compound & space group & theory & remark & result \\
\hline
trigonal ordered Al$_{0.5}$Ga$_{0.5}$SiO$_{3}$ & #157 & PBEsol+D3(BJ) & - & directionally averaged hole effective mass (harmonic mean) 0.698 m_0 \\
YMnCoGe2 & F222 & PET-OMat-S (machine-learned potential) & - & average volume per atom 17 Å³ per atom \\
TiSeTe & No. 164 & PBEsol+DMFT & - & largest persistent d-electron local moment in the paramagnet 0.110 μB; maximum instantaneous local moment of a d shell 1.550 μB; mass enhancement m*/m 1.144 \\
Zr$_2$PtH$_2$ & No. 139 & LDA & doubtful: it includes the strain energy of another functional's geometry & heat of formation -0.8 eV per atom \\